DFT results

With PET-MAD-S 1.6+D3(BJ) (machine-learned potential), we obtain for trigonal Hf2ZrS3Se3 (space group P3m1) (biaxial ε_∥ = +1.5%, (0001) plane) a ΔE vs. the undeformed cell of 4.652 meV per atom and a mean in-plane stress (negative in compression) of 2.041 GPa.
Calculations on pre-perovskite PbTiO3 (space group I4/m) (biaxial ε_∥ = +2.4%, (001) plane) with GGA-PBEsol yield a ΔE vs. the undeformed cell of 3.971 meV per atom and a mean in-plane stress (negative in compression) of 1.872 GPa.
With GGA-PBEsol, we obtain for monoclinic Mg2CdZn3O6 (space group Cm) (under uniaxial strain of -2.25% in the [001] direction, other dimensions fixed) a ΔE vs. the undeformed cell of 3.449 meV per atom and a σ (uniaxial, tension positive) of -3.976 GPa.
With GGA-PBE, we obtain for rhombohedral YAl4N5 (space group R-3m) (biaxial ε_∥ = +1%, (10-10) plane) a ΔE vs. the undeformed cell of 2.712 meV per atom and a mean in-plane stress (negative in compression) of 4.563 GPa.